DFT results

polar o-phase (Pca21) HfO2 (001) film with 4 layers of metal ions and vacuum on both sides, polar axis along c, 1×2 cell, 1 O²⁻ moved from the negative to the positive face per 52 Å² cell, face polarity as cut; r2SCAN+rVV10 (remark: not checked against measurements; the film left that phase as it relaxed, and what it became depends on the search); mean cation–O bond length for 2-coordinate O on the positively polarized surface: 1.97 Å; mean Bader charge of 2-coordinate oxygen at the positively polarised face: -1.23 e; mean cation–O bond length for 3-coordinate O on the positively polarized surface: 2.11 Å; mean Bader charge of 3-coordinate oxygen at the positively polarised face: -1.31 e; mean cation–O bond length for 4-coordinate O on the positively polarized surface: 2.20 Å; mean Bader charge of 4-coordinate oxygen at the positively polarised face: -1.36 e